When interstitial Li at the C core of the basal 30° Shockley partial in SiC (P63mc) (4H polytype, Burgers vector 1/3⟨1-100⟩, line along ⟨11-20⟩, glide plane (0001), core structure: glide set, with its core atoms paired along the line, one defect per 12.3 Å of line) is calculated with r²SCAN, the distance between lithium and its closest atom in the bulk, charge +1 is 1.89 angstrom and the Lowdin charge of Li, bulk defect in charge state +1 is 0.79 e.